Calculated properties

ruthenium (Ru) (P63/mmc, No. 194), (0001) cleavage through a layer of substitutional Mg on Ru sites, 3.95 Mg per nm² or 1 per 4 primitive cells of the plane, neutral cell, cut between atomic planes 2.13 Å apart | r2SCAN (remark: not checked against measurements) | change in rigid work of separation per Mg atom relative to the pure crystal -1.17 eV | theoretical cohesive strength for rigid-block separation 34.4 GPa | relative shift of the maximum traction from the pure-crystal value -13.2 %